Calculated properties

Calculations on EtOH adsorbed on hydroxylated rutile SnO2(110), with 4.7 terminal OH and 4.7 bridging OH per nm² (coverage 0.78 per nm², intact) with ωB97M-V//r2SCAN+rVV10 (remark: not checked against measurements; depends on the slab's thickness) yield an E_ad (negative values indicate attraction to the surface) of -0.70 eV. With r2SCAN+rVV10//rev-vdW-DF2, we obtain for cyclo-C(CH2CH3)CH2CH2CH2CH2CH adsorbed on Ru(0001) (remark: the same calculation in rev-vdW-DF2 missed its lab check) an adsorption energy, with more negative values meaning stronger binding of -1.93 eV and a formation energy relative to CH4(g) and H2(g) of 5.25 eV. With CCSD(T)-corrected RPA+rSE//r2SCAN+rVV10, we obtain for HCl on an amorphous SiO2 surface with an Si-CH3 density of 4.1 nm⁻² (coverage 0.69 per nm², intact) (remark: not checked against measurements; one small patch, and a learned potential made the glass) an E_ad (negative values indicate attraction to the surface) of -0.33 eV. With HSE06-D3//r2SCAN+rVV10, we obtain for hexafluoroacetylacetone (enol) adsorbed on Ge(100)-(2×1), with one Cl on each dimer atom (coverage 0.78 per nm², intact) (remark: not checked against measurements) an E_ad (negative values indicate attraction to the surface) of -0.35 eV. With vdW-DF2, we obtain for SiMe3(NMe2) adsorbed on θ-TaN(0001), with a full layer of NH in the places of the next N (coverage 1.12 per nm², intact) (remark: not checked against measurements; an idealized termination) an E_ad (negative values indicate attraction to the surface) of -0.61 eV. Calculations on CH2NH/NiSi(111) with mixed Ni/Si termination with r2SCAN+rVV10//rev-vdW-DF2 (remark: the same calculation in rev-vdW-DF2 missed its lab check) yield an adsorption energy, with more negative values meaning stronger binding of -2.77 eV and an energy of formation from CH4(g), NH3(g) and H2(g) of -0.09 eV. Calculations on acetic acid adsorbed on bare Si(100), with buckled dimers (p(2×2)) (coverage 0.85 per nm², intact) with RPA+rSE@PBEsol//r2SCAN+rVV10 (remark: the same calculation in CCSD(T)-corrected RPA+rSE missed its lab check) yield an E_ad (negative values indicate attraction to the surface) of -1.64 eV. Calculations on chlorine atom bound to the bare platinum(111) surface (coverage 0.94 per nm²) with rev-vdW-DF2 (remark: the same calculation in r2SCAN+rVV10 missed its lab check) yield an E_ad (negative values indicate attraction to the surface) of -2.87 eV and an adsorption energy with respect to 1/2 Cl2(g) of -1.45 eV. With ωB97M-V//r2SCAN+rVV10, we obtain for aniline adsorbed on β-Si3N4(0001) with 6.0 F and 6.0 NH per nm² (coverage 0.67 per nm², intact) (remark: not checked against measurements) an E_ad (negative values indicate attraction to the surface) of -0.69 eV. With r2SCAN+rVV10, we obtain for adsorbed SiCl4 on an isolated S-deficient MoS2 monolayer, one out of every 16 upper-face S atoms being absent (coverage 0.72 per nm², intact) (remark: not checked against measurements) an E_ad (negative values indicate attraction to the surface) of -0.43 eV. Calculations on HfCp(NMe2)3 adsorbed on Mo(110), with half a layer of O in threefold hollows (2×1) (coverage 0.89 per nm², intact) with r2SCAN+rVV10 (remark: not checked against measurements; at best metastable, as a reacted form is lower in r2SCAN+rVV10) yield an E_ad (negative values indicate attraction to the surface) of -2.00 eV. Calculations on adsorbed Rh(CH2CHCH2)3 on Rh(111) with preadsorbed H at 5.1 atoms/nm² (1.57 nm² cell) with r2SCAN+rVV10//rev-vdW-DF2 (remark: the same calculation in rev-vdW-DF2 missed its lab check on clean surfaces; the slab's lower magnetic state isn't used) yield an adsorption energy, with more negative values meaning stronger binding of -1.64 eV. With r2SCAN+rVV10, we obtain for O2 on hydroxylated monoclinic HfO2(001) with 7.6 bridging OH per nm² (coverage 0.95 per nm², intact) (remark: not checked against measurements) an E_ad (negative values indicate attraction to the surface) of -0.22 eV. With RPBE, we obtain for C2H4 on clean TiN(100) (coverage 0.86 per nm², intact) (remark: the same calculation in r2SCAN+rVV10 missed its lab check) an E_ad (negative values indicate attraction to the surface) of -0.02 eV. With ωB97M-V//r2SCAN+rVV10, we obtain for B2H6 adsorbed on fluorinated monoclinic ZrO2(-111), with 18.0 F per nm² (coverage 0.75 per nm², intact) (remark: not checked against measurements; the surface is metastable, as it has a lower form) an E_ad (negative values indicate attraction to the surface) of -0.41 eV. With RPBE, we obtain for atomic S adsorbed on bare C54-TiSi2(001) (coverage 0.64 per nm²) (remark: not checked against measurements; the thin slab distorts; the surface is metastable, as it has a lower form) an E_ad (negative values indicate attraction to the surface) of -4.87 eV.